DFT results

r2SCAN on HSE06 geometries gives substitutional fluorine on the carbon site adjacent to substitutional nitrogen on the carbon site (F(C)–N(C)) in 4H-CSi (4H polytype, charge +1, spin 1/2, on the hexagonal site of C and the quasi-cubic site of C, about C1 symmetry, nucleus: C with 4 Si at 1.88 to 1.91 Å, 4.87 Å from the atom with the most spin) (remark: this charge is never the stable one; in a test radical the isotropic part was over 25% off the all-electron value) a carbon-13 contact hyperfine coupling of 29.9 MHz and a dipolar ¹³C hyperfine coupling constant T (A∥ = a_iso + 2T) of 3.53 MHz.
DD-PBE0 on HSE06 geometries gives As on C's site next to a vacancy of C in C [Fd-3m] (charge 0, spin 1/2, about C2h symmetry, nucleus: C with 3 C at 1.51 to 1.55 Å and 1 As at 1.99 Å, 2.74 Å from the atom with the most spin, mean of 2 alike) a carbon-13 contact hyperfine coupling of -14.4 MHz, a dipolar ¹³C hyperfine coupling constant T (A∥ = a_iso + 2T) of -1.85 MHz and a ∫(ρ↑ − ρ↓) dV over the atom's Voronoi cell of -0.015 electrons.